## CdS1−xSex (x = 0.886) (space group P6_3mc), statistically disordered mixed crystal
r²SCAN+rVV10 results
average nearest-neighbor distance d(Cd–S): 2.55 Å
average nearest-neighbor distance d(Cd–Se): 2.64 Å

## W0.25Cr0.75 (space group Im-3m), random alloy
r2SCAN results
average W–W nearest-neighbor distance: 2.63 Å
average nearest-neighbor distance d(W–Cr): 2.61 Å
average Cr–Cr nearest-neighbor distance: 2.60 Å